[rev-vdW-DF2] Si(111), with one H on each top Si atom, ordered monolayer of the alkyne C20H38 (Si-H* + R-C≡CH → Si-CH=CHR*, R = octadecyl), 3.91 molecules per nm², 2 per cell (remark: this kind of calculation missed its lab check; such changes were mostly too negative): Φ_coated − Φ_uncoated (step in E_vac at zero band bending) = -0.98 eV
[ωB97M-V//r²SCAN+rVV10] non-crystalline SiO2 with 4.1 surface OH groups per square nanometer, reaction C3H9OSi* + H* → C3H10OSi at a full inhibitor layer of hexamethyldisilazane (bound by SiMe3(NHSiMe3) + H* → SiC3H9* + SiC3H11N; 2.8 per nm²), simulation cell cross-section 1.45 nm² (remark: r2SCAN+rVV10 missed its lab check on layers' densities and losses; one patch of a glass that a learned potential made; the slab has a lower form): reaction energy excluding product desorption = 1.45 eV, energy of reaction to the separated products = 2.17 eV, ΔE_des (gaseous product) = 0.72 eV